MoHfN<sub>2</sub> (space group P3m1) was studied in PBEsol, where its lattice constant a equals 2.975 Å and its lattice constant c equals 5.500 Å.
Within PBEsol, Al substituting for Si in Pd2SiGe (space group Pmc21) (1 in 8) is found to have a lattice constant a of 3.474 Å, a lattice constant b of 6.190 Å, a lattice constant c of 5.661 Å, a mean distance from the doped site to its 8 nearest neighbours of 2.649 Å and a change in volume per atom of 0.222 %.
Bromine substituting for tellurium (Br<sub>Te</sub>) (site 5 of 5) in ordered Cd<sub>0.8</sub>Zn<sub>0.2</sub>Te (space group Cm) (1 in 15) was studied in PBEsol, where its lattice constant a equals 7.872 Å, its lattice constant b equals 4.534 Å, its lattice constant c equals 18.73 Å, its mean distance from the doped site to its 4 nearest neighbours equals 2.838 Å and its change in volume per atom equals 0.502 %.
Ta substituting for W in WMoSe3Te (space group P3m1) (1 in 4) was studied in PBE+D3(BJ), where its lattice constant a equals 3.351 Å, its lattice constant c equals 12.87 Å, its mean distance from the doped site to its 6 nearest neighbours equals 2.572 Å and its change in volume per atom equals 0.451 %.
Within PBE, AgCuAu2Sn2 (space group Immm) is found to have a lattice constant a of 4.027 Å, a lattice constant b of 4.282 Å, a lattice constant c of 13.78 Å, a density of 11.22 g/cm³, a mean distance to the nearest neighbour of 2.772 Å and a shortest distance between two atoms of 2.743 Å.
Within PBEsol, TiNbSr<sub>2</sub>O<sub>6</sub> (space group P4/mmm) is found to have a lattice constant a of 3.962 Å, a lattice constant c of 7.923 Å, a density of 5.502 g/cm³, a mean distance to the nearest neighbour of 2.123 Å and a mean distance from Ti to its 6 nearest neighbours of 1.976 Å.
Indium substituting for germanium (In<sub>Ge</sub>) in GeSc<sub>2</sub>Se<sub>2</sub>Te<sub>2</sub> (space group Imm2) (1 in 5) was studied in PBEsol, where its lattice constant a equals 5.627 Å, its lattice constant b equals 5.696 Å, its lattice constant c equals 11.20 Å, its mean distance from the doped site to its 6 nearest neighbours equals 2.906 Å and its change in volume per atom equals 1.096 %.
In substituting for Si in β-tin Si (space group I41/amd) (1 in 48) was studied in r²SCAN, where its lattice constant a equals 4.800 Å, its lattice constant c equals 2.700 Å, its mean distance from the doped site to its 6 nearest neighbours equals 2.809 Å and its change in volume per atom equals 1.821 %.
Within PBEsol, Fe substituting for Al in rhombohedral LaAlO3 (space group R-3c) (1 in 8) is found to have a lattice constant a of 5.358 Å, a lattice constant c of 13.03 Å, a mean distance from the doped site to its 6 nearest neighbours of 1.912 Å and a change in volume per atom of 0.052 %.
Within r²SCAN, germanium substituting for indium (Ge<sub>In</sub>) in InZr<sub>2</sub>C MAX phase (1 in 8) is found to have a lattice constant a of 3.360 Å, a lattice constant c of 14.88 Å, a mean distance from the doped site to its 12 nearest neighbours of 3.229 Å and a change in volume per atom of -1.239 %.
Titanium substituting for hafnium (Ti<sub>Hf</sub>) in Zr<sub>2</sub>HfN<sub>3</sub> (space group P-3m1) (1 in 4) was studied in PBE, where its lattice constant a equals 3.222 Å, its lattice constant c equals 7.899 Å, its mean distance from the doped site to its 6 nearest neighbours equals 2.238 Å and its change in volume per atom equals -1.243 %.
Within r²SCAN, Al2Cu (space group P-3m1) is found to have a lattice constant a of 2.824 Å, a lattice constant c of 6.191 Å, a density of 4.564 g/cm³, a mean distance to the nearest neighbour of 2.554 Å and a shortest distance between two atoms of 2.554 Å. In the lab, Al2Cu (θ, tetragonal, I4/mcm) shows a density of 4.34 g/cm³.